First-principles data

| crystal | space group | case | method | volume [Å³/atom] |
|---|---|---|---|---|
| orthorhombic CaCdSe5Zn3 | Imm2 | - | PBEsol | 26 |
| tetragonal AsB2Sb | P-4m2 | under uniaxial strain of -1.5% in the [001] direction | r2SCAN | 16 |
| tetragonal CsCu4S3 | P4/mmm | - | r2SCAN | 19 |
| monoclinic HfY2Zn3 | C2/m | - | HSE06 | 21 |
| hexagonal AlNSc3 | P6_3/mmc | - | LDA | 17 |
| monoclinic Mo2N4Ru2Ti3V | C2 | - | PET-MAD-S 1.6 (machine-learned potential) | 12 |
| orthorhombic Al4O10SiZr | Amm2 | - | r2SCAN+D3(BJ) | 10 |
| trigonal AuCoCuSn | P3m1 | external pressure of 5 GPa | PBEsol | 16 |
| orthorhombic Ag2CdS4Si | Pmn2_1 | - | r2SCAN | 22 |
| Nb3Rh2Pt | P4/mmm | - | HSE12s | 16 |
| orthorhombic CuInS3Sr | Cmcm | - | PBEsol | 20 |
| tetragonal CN3Nb2Zr2 | P4mm | - | r2SCAN | 12 |